compound & space group & method & shear modulus μ [GPa] & elastic modulus [GPa] \\
\hline
In7Ge2P7 & R3m & r2SCAN+rVV10 & 34 & 88 \\
hexagonal MoVTa2C4 & P63/mmc & r2SCAN & 211 & 518 \\
cubic CdCuTi6 & Pm-3 & r2SCAN & 58 & 148 \\
monoclinic Bi2BaO4 & C2/m & r2SCAN+rVV10 & 19 & 46 \\
monoclinic IrPtCsTe3 & C2/m & r2SCAN & 14 & 39 \\
orthorhombic AlHf4C2 & Cmcm & r2SCAN & 115 & 280 \\
CuBeSi & F-43m & r2SCAN & 36 & 97 \\
orthorhombic GeS & Pnma & r2SCAN+D4 & 24.8 & 58.4 \\